DFT results

Task: estimate the DFT-r2SCAN result for SnTh2Po (space group P-6m2).
Answer: net magnetic moment 0.0 μB/atom

Q: What does PBEsol with the coupling to phonons give for Al2Ba2GeSi (space group P-6m2)?
A: The Sommerfeld coefficient γ is 13.30 mJ/(mol K²).

Q: What does DFT-HSE06 give for Ti2LuNaO6 (space group R3)?
A: The formation energy is -3.2 eV/atom.

Task: estimate the the Wannier-Mott model (on r2SCAN's masses and permittivity) result for CdCa2Sb2 (space group Cmc21).
Answer: radius of the exciton by the Wannier-Mott model 39.1 Å and binding energy of the exciton by the Wannier-Mott model 0.017 eV

Q: What does DFT-HSE06 give for VLiK2O4 (space group C2/m)?
A: The calculated least direct gap is 5.70 eV.

Q: What does DFT-r2SCAN give for In4NiLu (space group Cmcm)?
A: The volume is 21 Å³/atom.

Q: What does DFT-HSE06 give for Pb2Cs2O3 (space group R-3m)?
A: The volume is 28 Å³/atom.

Task: estimate the r2SCAN+rVV10, averaged at 300 K result for BPS4 (boron thiophosphate) (space group I222).
Answer: mean hole mass 1.63 mₑ